| Formula | Symmetry | Case | Method | Remark | Result | measured |
|---|---|---|---|---|---|---|
| Y$_4$Al$_2$O$_9$ (YAM) | P2$_1$/c, monoclinic | at 600 K | r²SCAN | - | 100 × F$_{cubic}$/F$_{harmonic}$ at classical thermal displacements 20; percentage contribution of four-phonon processes to the scattering of heat-carrying phonons 24; wave-like tunneling share of κ$_L$ in percent 57 | - |
| Ca$_3$Cl$_2$Cu$_2$O$_4$ | I4/mmm, tetragonal | - | r2SCAN and HSE06 | - | total (electronic + ionic) dielectric constant 11.9 | - |
| Ge$_4$MnSe$_5$ | I4, tetragonal | - | r²SCAN | has imaginary modes; without LO-TO splitting | highest optical phonon frequency at Γ 170 cm⁻¹ | - |
| CuS$_3$ScSr | Cmcm, orthorhombic | at 600 K | r²SCAN | - | median free path of the heat carriers 6.7 nm; median velocity of the phonons responsible for heat conduction 2.8 km s⁻¹; median lifetime of the phonons responsible for heat conduction 2.8 ps | - |
| BiScF6 | R-3 | - | r²SCAN | - | heat capacity per unit mass at constant volume and 298 K 0.477 J g⁻¹ K⁻¹ | - |
| La$_2$O$_4$ | C2/m, monoclinic | at 300 K | r²SCAN | - | phonon thermal conductivity along the a axis 7.3 W/(m·K); κ$_L$ along b 7.4 W/(m·K); κ$_{ph}$ ∥ c 6.0 W/(m·K) | - |
| ZnSeO$_4$ (zinc selenate) | Pnma, orthorhombic | - | r²SCAN | has imaginary modes | most imaginary phonon frequency -12 cm⁻¹; maximum phonon frequency 947 cm⁻¹; highest LO phonon frequency at Γ 947 cm⁻¹ | - |
| BaV3(BO3)4 | P1 | - | PBEsol+U | signs depend on the cell's orientation | piezoelectric strain coefficient d$_{11}$ -0.6 pC/N; piezoelectric strain coefficient d$_{12}$ -2.8 pC/N; piezoelectric strain coefficient d$_{13}$ -0.1 pC/N; piezoelectric strain coefficient d$_{14}$ -1.4 pC/N; piezoelectric strain coefficient d$_{15}$ 1.8 pC/N; piezoelectric strain coefficient d$_{16}$ -7.5 pC/N | - |
| wurtzite zinc sulfide | P6$_3$mc, hexagonal | - | r²SCAN | - | phonon frequency ω of the mode with the highest Raman intensity 282 cm⁻¹; Raman peak area percent (strongest line) 45; absolute Raman scattering efficiency of the strongest line 18 ×10⁻⁹ per cm per sr; combined scattering efficiency of all Raman-active modes 39 ×10⁻⁹ per cm per sr; average high-frequency dielectric constant ε$_∞$ 5.38 | ZnS (phase not stated): electronic permittivity = 5 |
| BCCa$_3$Cl$_2$N | Pnma, orthorhombic | - | r²SCAN | - | ΔE$_f$ -1.60 eV per atom | - |
| CaMg$_2$O$_6$Te | R3, rhombohedral | at 600 K | r²SCAN | - | lattice contribution to the thermal conductivity along a within one grain of size 100 nm 3.0 W/(m·K); intragranular κ$_{lat}$ along the b axis (grain size 100 nm) 3.0 W/(m·K); lattice thermal conductivity along the c axis within a single 100 nm grain 2.5 W/(m·K) | - |
| Mg$_7$O$_{24}$Si$_8$ | C2/m, monoclinic | at 600 K | r²SCAN | - | 100 × F$_{cubic}$/F$_{harmonic}$ at classical thermal displacements 19; percentage contribution of four-phonon processes to the scattering of heat-carrying phonons 20; wave-like tunneling share of κ$_L$ in percent 44 | - |